Computed values

Within HSE06-D3(BJ)//r²SCAN+rVV10, the reaction Sn-O-H* + SiMe3(NMe2) → Sn-O-SiMe3* + HNMe2 (next cycle's ligand exchange; following O-H* + SnCl4 → O-SnCl3* + HCl and then O-SnCl3* + H2O → O-SnCl2(OH)* + HCl and then O-SnCl2(OH)* + H2O → O-SnCl(OH)2* + HCl and then O-SnCl(OH)2* + H2O → O-Sn(OH)3* + HCl; the grafted Sn is bonded to one O and one OH of the surface) on low-cristobalite SiO₂(101) carrying 4.9 single (Q³) SiOH groups per 100 Å² (cell area 1.63 nm²) (remark: r2SCAN+rVV10 missed its lab check on barriers; a barrierless path may exist; a higher saddle may lie on the way; the reference surface relaxed to a lower form; the saddle covers only a later part of the step; the starting fragment isn't quite the equation's) is found to have an activation barrier (from the start of the path) of 0.71 eV and a transition-state energy (relative to the separated reactants) of -0.37 eV.
The etch step (*Si)2(*SiH)Si• + CH3Cl(g) → (*Si)2(*SiH)SiCl + CH3(g) (the dangling bond taking Cl from CH3Cl) on H-terminated Si(100)-(2×1) (one H per dimer atom) (cell area 1.18 nm²) was studied in HSE06-D3(BJ)//r²SCAN+rVV10 with a CCSD(T) cluster correction (remark: this method missed its lab check on barriers; semilocal DFT tends to lower or remove radicals' barriers), where its activation barrier (from the adsorbed state) equals 0.58 eV, its transition-state energy (relative to the separated reactants) equals 0.32 eV, its reverse barrier (from the adsorbed products) equals 0.94 eV and its overall barrier (largest rise from any state to a later one, desorption included) equals 0.58 eV.